First-principles data

1. lanthanum lead iodide (La2PbI2) [P-3m1], atomically thin sheet, 1-layer: rVV10 conduction band minimum below the vacuum level 4.17 eV